Computed values

Q: What does vdW-DF2 give for the (110) facet of AgBi3O4Br2 (Amm2, No. 38) (5.9 Å film)?
A: The electron affinity (EA) is 3.3 eV.

Task: estimate the HSE12 result for the (100) facet of Al6AsSb5 (C2, No. 5) (6.4 Å film).
Answer: electron affinity (EA) 4.7 eV

Task: estimate the DFT (LDA) result for the (100) facet of BaCuSeF (P4/nmm, No. 129) (8.3 Å film).
Answer: electron affinity (EA) 2.4 eV

Task: estimate the DFT-PBEsol result for the (100) facet of Pb4SnSSe4 (I4/m, No. 87) (14.3 Å film).
Answer: electron affinity (EA) 4.2 eV